r2SCAN+U run on MnRhSbO₆ [C2/c, monoclinic] finished: site moments (Mn) = 3.53 μB, site moments (Rh) = -0.44 μB
r2SCAN with HSE06 band edges run on Sr₈PtSi₂O₁₄ [C2, monoclinic], Pt monovacancy (remark: further charges may be stable) finished: zero phonon line (hole capture at charge -3) = 2.07 eV
r2SCAN meta-GGA run on Ca₃₂Nb₂₇Ti₂₁Au₂₀ metallic glass (remark: a learned potential made the glass; the density missed its lab check) finished: mean coordination by solid-angle shells = 11.893, mean bond length by solid-angle shells = 3.199 Å
r2SCAN with HSE06 band edges run on GeNb₂O₆ [Cc, monoclinic], Cl-on-O substitution, Wyck. 4a, frac. coords. 0.06 0.08 0.29, most defect-favoring growth limit (remark: further charges may be stable) finished: formation energy with Fermi level at valence band top (charge +1) = -0.61 eV, formation energy with Fermi level at valence band top (charge 0) = 1.72 eV
r2SCAN+SOC run on CrNb₃S₆ [P6₃22, hexagonal] finished: orbital moments (spins along c, Cr) = -0.012 μB, orbital moments (spins along a, Cr) = -0.007 μB
HSE06 hybrid DFT run on CsPu(PO₄)₂ [P3̄, trigonal] finished: calculated band gap = 2.2 eV
r2SCAN+rVV10 shifted to the HSE06 gap run on Cs8Br4Cl3 [C2/m] finished: refractive index at long wavelengths = 1.83, electronic permittivity = 3.36, refractive index at 589 nm = 1.41, birefringence at long wavelengths = 0.035, birefringence at 589 nm = 0.033, onset of direct absorption at 1 per μm = 0.84 eV
r2SCAN meta-GGA run on Ni2AuSi4 [R-3m] finished: field gradient Vzz (Au) = -29.0 ×10²¹ V/m², field gradient's asymmetry (Au) = 0.00
r2SCAN meta-GGA run on Mg₂AuAl₃ [P6₃/mmc, hexagonal], 197Au Mössbauer spectroscopy finished: quadrupole splitting (Au) = -1.58 mm/s, field gradient Vzz (Au) = -14.9 ×10²¹ V/m², field gradient's asymmetry (Au) = 0.00
HSE06 with a spin-orbit shift run on 1L-Bi₂Se₃/1L-MoSi₂N₄ finished: calculated lower sheet's gap = 2.396 eV, calculated upper sheet's gap = 0.792 eV
r2SCAN+rVV10 run on Mg₂ScI₆ [P1̄, triclinic] finished: nearest neighbours (Mg–I) = 2.91 Å, nearest neighbours (Sc–I) = 2.97 Å
r2SCAN+rVV10 run on ordered Hg₀.₅Zn₀.₅S [Pnma, orthorhombic] finished: field gradient Vzz (Hg) = 53.9 ×10²¹ V/m², field gradient's asymmetry (Hg) = 0.51, quadrupole coupling size (Hg) = 505 MHz, highest NQR line (Hg) = 263 MHz
r2SCAN with HSE06 band edges run on polar orthorhombic HfO₂ [Pca2₁, orthorhombic], W-on-Hf substitution, under the most favorable growth conditions for the defect (remark: further charges may be stable) finished: formation energy with Fermi level at valence band top (charge -4) = 21.34 eV
r2SCAN+SOC run on InS [R3m, rhombohedral] finished: undoped Seebeck coefficient (600 K) = -418 μV/K
r2SCAN meta-GGA run on Cr3C2 [Pnma] (remark: The state that began with all its spins parallel has lost its moments, and lies 50 meV per spin above this order in r2SCAN, which is far less than parallel spins do in the model. So its spins don't follow the model, and none of these values can be relied on) finished: Neel temperature = 268 K, mean field temperature = 444 K, Curie Weiss temperature = -473 K
r2SCAN+rVV10 run on FeVSe₃ [P2₁, monoclinic] finished: formation energy = -0.6 eV per atom
r2SCAN meta-GGA run on NaLaFeO₄ [I4mm, tetragonal] finished: mean spins with what they induce (Fe) = 3.81 μB
HSE06 hybrid DFT run on zinc blende GaAs [F4̄3m, cubic], Ta in an interstitial position finished: transition level above valence band (+2/+1) = 0.89 eV, transition level below conduction band (+2/+1) = 0.46 eV, transition level above valence band (+1/0) = 1.27 eV, transition level below conduction band (+1/0) = 0.08 eV
r2SCAN meta-GGA run on CaLa₃Ir₂ [Ibam, orthorhombic] finished: field gradient Vzz (Ir) = 8.58 ×10²¹ V/m², field gradient's asymmetry (Ir) = 0.47
r2SCAN meta-GGA run on V₃W₃Al₂ [R32, rhombohedral] finished: energy above hull = 46 meV/atom
r2SCAN meta-GGA run on Sc₄RhAu₂Zn [R3̄m, rhombohedral], 197Au Mössbauer spectroscopy finished: quadrupole splitting (Au) = 0.28 mm/s, field gradient Vzz (Au) = 2.60 ×10²¹ V/m², field gradient's asymmetry (Au) = 0.00
r2SCAN meta-GGA run on RhAuZn₄ [Immm, orthorhombic] finished: daylight through a 10 nm film = 31 %
r2SCAN+rVV10 and r2SCAN run on BaLaAgTe₂Se [Cmcm, orthorhombic] finished: hole polaron mass = 0.79 m_e
r2SCAN+SOC run on Ti₅MnPt₆ [Immm, orthorhombic] finished: orbital moments (spins along c, Mn) = 0.024 μB, orbital moments (spins along b, Mn) = 0.024 μB
r2SCAN+rVV10 run on YAuBi₂ [I4/mmm, tetragonal] finished: field gradient Vzz (Au) = -4.25 ×10²¹ V/m², field gradient's asymmetry (Au) = 0.00, quadrupole coupling size (Au) = 56.2 MHz, highest NQR line (Au) = 28.1 MHz
r2SCAN meta-GGA run on LaNi₂GeSb [P4/nmm, tetragonal] finished: bulk over shear modulus = 3.16, transverse sound speed = 2.11 km/s, mean sound speed = 2.37 km/s, Debye temperature = 266 K
GW (G0W0@r2SCAN) run on CuAuAl₂O₄ [P6̄m2, hexagonal] finished: calculated band gap = 2.4 eV
r2SCAN meta-GGA run on Ru₄Rh₃Pt₂ [C2/m, monoclinic] finished: field gradient Vzz (Pt) = 0.68 ×10²¹ V/m², field gradient's asymmetry (Pt) = 0.02
r2SCAN with HSE06 band edges run on Ca₃WO₆ [R3̄, rhombohedral], interstitial Ca, under the most favorable growth conditions for the defect (remark: further charges may be stable) finished: formation energy with Fermi level in mid gap = 0.51 eV
r2SCAN meta-GGA run on NiV2Se4 [P-3m1] finished: Neel temperature = 344 K, mean field temperature = 497 K, Curie Weiss temperature = -159 K, magnon bandwidth = 222 meV
r2SCAN with HSE06 band edges run on ordered Mg₀.₅Cd₀.₅O [Cm, monoclinic], Fe-on-Mg substitution, Wyck. 2a, frac. coords. 0.26 0 0.76, most defect-favoring growth limit (remark: further charges may be stable; Its formation energy is below zero at every Fermi level, so either the crystal takes up this defect in bulk, or a competing phase that would limit it isn't listed) finished: formation energy with Fermi level in mid gap = -1.51 eV
r2SCAN with HSE06 band edges run on Hf₂N₂S [P3̄m1, trigonal], O-on-N substitution, under the most favorable growth conditions for the defect (remark: further charges may be stable) finished: formation energy with Fermi level in mid gap = -0.59 eV